Q: What does transition-state theory on HSE06-D3(BJ)//r²SCAN+rVV10 give for the reaction O-H* + ScCp3 → O-Sc(C5H5)2* + CpH (first ligand exchange) on α-cristobalite SiO2(101) with 4.9 single silanols per nm² (1.63 nm² cell) (remark: r2SCAN+rVV10 missed its lab check on barriers)?
A: The base-10 log of the elementary-step rate constant, in s⁻¹, from the adsorbed initial state at 100 °C is 9.1, the base-10 log of the elementary-step rate constant, in s⁻¹, from the adsorbed initial state at 200 °C is 9.9, the base-10 log of the elementary-step rate constant, in s⁻¹, from the adsorbed initial state at 300 °C is 10.4 and the base-10 log of the elementary-step rate constant, in s⁻¹, from the adsorbed initial state at 400 °C is 10.7.

Task: estimate the PBEsol ΔSCF on r²SCAN+rVV10 geometries result for a surface Hf atom (bonded to 6 O, and to O of the adsorbate; 1.8 Å below the adsorbate-free surface's top heavy atom) beside the adsorbed product of the step O-Ta(NtBu)(NEt2)2* + H2O → O-Ta(NtBu)(NEt2)(OH)* + HNEt2 (earlier: Ta(NtBu)(NEt2)3 binds at O-H and loses NEt2 as HNEt2) on hydroxylated m-HfO₂(1̄11) slab with 2.3 singly coordinated and 2.3 bridge-bonded OH groups per nm² of surface (surface coverage 0.76 nm⁻²) (remark: its lab check passed, but had no case like this; the product may have lower forms; less sure for a transition metal in a compound).
Answer: Hf 4f7/2 core-level shift with respect to the substrate line 0.07 eV

Q: What does PBE0-D3(BJ)/SMD//B3LYP-D4 with no outer waters give for the aqueous conversion of [Hf(C4H2O4)(OH)2(H2O)5] (dodecahedral, singlet, ligand bound by 1 carboxyl O) to [Hf(C4H2O4)(OH)2(H2O)2] (octahedral, singlet, ligand bound by 2 carboxyl O) (balanced by liquid water; ligand, in any protonation state: maleate) (remark: not checked against measurements)?
A: The standard Gibbs energy change at 25 °C is -46.0 kJ/mol.

Q: What does DD-PBE0 on HSE06 geometries give for Ga on Al's site next to S on N's site in wurtzite AlN in P63mc (charge 0, spin 1/2, about Cs symmetry, nucleus: Ga with 3 N at 1.96 to 1.97 Å, 1 S at 2.36 Å and 1 Al at 2.63 Å, part of the defect and with the most spin)?
A: The e²qQ/h for ⁶⁹Ga is 10.2 MHz and the atomic spin population (Voronoi partitioning) is 0.294 electrons.

Q: What does r²SCAN+rVV10 on rescaled rev-vdW-DF2 geometries give for outward H diffusion at ZrSi₂(021) (Si-terminated) (b > a > c, H at 1.6 atoms nm⁻², initial state the most stable site ≤ 2.58 Å deep, final state the most stable surface site) (remark: not checked against measurements)?
A: The effective barrier for the overall process, ZPE not included is 0.02 eV.

Task: estimate the PBE0-D4//rev-vdW-DF2 result for the sublimation 1/3 Sn3(Me)6S3(s) → SnC2H6S(g) (P21/c molecular crystal with 8 formula units in the primitive unit cell) (remark: the same calculation in rev-vdW-DF2 missed its lab check on differences between like compounds).
Answer: heat of sublimation at 298 K 220.3 kJ/mol

Task: estimate the hybrid DFT (HSE06) result for interstitial H near the interface of amorphous Al2O3 on ZnO(11-20) (distance 0.8 Å into ZnO from interface 1, bonding: 1 O at q = +1, 2 Zn at q = -1) (remark: one site in one model; one charge is only metastable; not converged with the cell's size; its depth differs with its charge; this method missed its lab check).
Answer: trap energy ET − EV for the +1/-1 transition, with respect to the a-Al₂O₃ valence band 2.98 eV and Ec − E(+1/-1), amorphous Al₂O₃ 2.46 eV

Task: estimate the LAK on r²SCAN geometries result for an O atom (bonded to 2 In, 1 Ga and 1 Zn; 3.11 Å from the defect) at an O vacancy holding one H (charge +1; as H on metal; the missing O was bonded to 2 In and 1 Zn; nearest metals In at 2.0 Å, Zn at 2.1 Å, In at 2.1 Å, Zn at 2.9 Å and Ga at 3.6 Å) in amorphous In-Ga-Zn oxide (In:Ga:Zn = 2:1:2) (remark: such values missed their lab check; a learned potential made the glass).
Answer: C_Q(¹⁷O) 3.65 MHz